Calculated properties

Rh5CoZr2Ti4 in I4/mmm, #139
functional: HSE12
remark: doubtful: it includes the strain energy of another functional's geometry
energy of mixing from Ti2ZrCo3 and Ti2ZrRh3 in the P4/mmm structure: -113.9 meV/atom